{"formula": "monoclinic hafnium oxide", "case": "Cu at an interstitial site next to a Sc substitutional on Hf, charge -1, spin 1/2, about C1 symmetry, nucleus: Hf with 7 O at 2.03 to 2.28 Å, 4.35 Å from the atom with the most spin", "xc": "PBEsol on HSE06 geometries", "remark": "hardly checked against measurements for such a metal; this charge is never the stable one; the orbital term is left out, and may be large; the isotropic part lacks core polarization", "isotropic hyperfine coupling constant of ¹⁷⁷Hf [MHz]": 47.8, "¹⁷⁷Hf anisotropic hyperfine parameter b (A∥ = a + 2b) [MHz]": 1.36}